Q: What does LDA give for Ga3AsSb2 (I-4m2, no. 119) (+1.5% biaxial strain parallel to (001)) (remark: doubtful)?
A: The strain-induced change in total energy is 3.331 meV atom⁻¹.

Task: estimate the MACE-MPA-0 (machine-learned potential) result for LiScIr4O8 (F-43m, no. 216).
Answer: heat of formation -1.21 eV atom⁻¹

Task: estimate the vdW-DF-cx result for Ta2VMn (P2/m) (+1% biaxial strain in the (001) plane).
Answer: volume 15.0 A^3/atom

Q: What does HSE06 give for HfSSe (P3m1)?
A: The computed bandgap energy is 0.89 eV.

Task: estimate the MACE-MPA-0 (machine-learned potential) result for CrMoB2 (I-4m2, no. 119) (remark: without LO-TO splitting).
Answer: maximum zone-center phonon frequency (no LO-TO splitting) 726 cm-1

Task: estimate the PBE result for ordered Zr0.25Hf0.75O2 (P2/m, no. 10).
Answer: m_h* (harmonic average over directions) 2.081 mₑ, VRH shear modulus G 98.77 GPa, Hill-averaged Young's modulus 255.1 GPa, VRH Poisson's ratio 0.291 and polycrystalline longitudinal sound velocity 6.440 km s⁻¹

Task: estimate the PBEsol result for hcp osmium (+2.25% biaxial strain parallel to (0001)).
Answer: density of electronic states g(E) within roughly 0.2 eV on either side of the Fermi level 0.589 states/eV per atom, ⟨v_F⟩ 7.691 10⁵ m/s, strain-induced change in total energy 36.73 meV atom⁻¹ and avg. in-plane stress (+ = tension) 17.63 GPa

Q: What does MACE-MPA-0 (machine-learned potential) give for HfCoNi2Si4 (Pm, no. 6) (+2% axial strain in the [100] direction)?
A: The strain-induced change in total energy is 1.705 meV atom⁻¹ and the uniaxial stress (tension positive) is 2.017 GPa.

Task: estimate the PBE result for half-Heusler hafnium nickel tin (F-43m, no. 216).
Answer: m_h* (harmonic average over directions) 0.551 mₑ

Q: What does PBE give for ordered Sc0.75Al0.25N (Cmmm, no. 65)?
A: The computed lowest direct band-gap energy E_dir is 0.296 eV.

Task: estimate the PBEsol result for wurtzite indium antimonide (P63mc, no. 186) (+1.6% axial strain in the [1-100] direction).
Answer: computed bandgap energy 0.00 eV
When unstrained InSb (zincblende, F-43m) is measured, the band gap is 0.17 eV (300 K).

Q: What does PBE give for a sheet of GeBiSbTe4 (remark: doubtful)?
A: The electron affinity is 4.88 eV.

Task: estimate the PET-MAD-S 1.6 (machine-learned potential) result for BaZrIn6 (P4/mmm, no. 123) (remark: without LO-TO splitting).
Answer: maximum zone-center phonon frequency (no LO-TO splitting) 149 cm-1

Q: What does PBE give for TiCoGa5 (P4/mmm) (+1% uniaxial strain along [001])?
A: The computed bandgap energy is 0.00 eV.

Task: estimate the RPBE result for TiNbCo4Al2 (Pmm2, no. 25) (+1% axial strain in the [001] direction).
Answer: density of electronic states g(E) within roughly 0.2 eV on either side of the Fermi level 0.950 states/eV per atom

Q: What does PBEsol give for TiTaO4 (P-4m2, no. 115) (under 4.5 GPa pressure)?
A: The unit-cell edge length a is 3.441 Å, the unit-cell parameter c is 4.984 Å, the density is 8.238 g/cm3, the ⟨d_NN⟩ is 1.975 Å and the average Ti-site bond length (8 nearest neighbors) is 2.146 Å.